## NaScPuBr₆ in P-31c, no. 163
r²SCAN+U results
minimum scandium–bromine bond distance d_min: 2.70 angstrom
minimum plutonium–bromine bond distance d_min: 2.97 angstrom
minimum sodium–bromine bond distance d_min: 3.01 angstrom

## YTiPd6 in P4/mmm
r2SCAN results
Pd–Pd nearest-neighbor distance: 2.73 angstrom
minimum titanium–palladium bond distance d_min: 2.73 angstrom
minimum yttrium–palladium bond distance d_min: 2.83 angstrom

## Na₃AmF₆ in P2₁/c, no. 14
r2SCAN results
minimum sodium–fluorine bond distance d_min: 2.20 angstrom
minimum americium–fluorine bond distance d_min: 2.26 angstrom

## TlPbSnBr₅ in C2/c, no. 15
r²SCAN+rVV10 results
minimum tin–bromine bond distance d_min: 2.74 angstrom
minimum lead–bromine bond distance d_min: 2.99 angstrom
minimum thallium–bromine bond distance d_min: 3.19 angstrom

## Ag₂OF₃ in P-1, no. 2
r²SCAN+rVV10 results
O–O nearest-neighbor distance: 1.23 angstrom
minimum silver–fluorine bond distance d_min: 2.08 angstrom

## Tl₃CeBi₃S₈ in R-3m, no. 166
r²SCAN+rVV10 results
minimum cerium–sulfur bond distance d_min: 2.74 angstrom
minimum bismuth–sulfur bond distance d_min: 2.82 angstrom
minimum thallium–sulfur bond distance d_min: 3.17 angstrom

## Ca₃Pt₂ in P-3m1, no. 164
r2SCAN results
minimum calcium–platinum bond distance d_min: 3.00 angstrom

## Dy11Ni4In9 in Cmmm
r2SCAN results
minimum dysprosium–nickel bond distance d_min: 2.73 angstrom
minimum nickel–indium bond distance d_min: 2.94 angstrom
minimum dysprosium–indium bond distance d_min: 3.12 angstrom

## Ba₂Mg₂As₂O in C2/m, no. 12
r2SCAN results
minimum magnesium–oxygen bond distance d_min: 1.98 angstrom
minimum magnesium–arsenic bond distance d_min: 2.63 angstrom
minimum barium–oxygen bond distance d_min: 2.96 angstrom

## LaCuZn in P-62m, no. 189
r2SCAN results
minimum copper–zinc bond distance d_min: 2.62 angstrom
minimum lanthanum–copper bond distance d_min: 3.00 angstrom

## ordered Mg₀.₂Zn₀.₈Pt in P4/mmm, no. 123
r2SCAN results
minimum platinum–zinc bond distance d_min: 2.65 angstrom
minimum magnesium–platinum bond distance d_min: 2.76 angstrom

## Ca₆Ag₂P in P2₁/c, no. 14
r2SCAN results
minimum calcium–phosphorus bond distance d_min: 2.78 angstrom
minimum calcium–silver bond distance d_min: 3.10 angstrom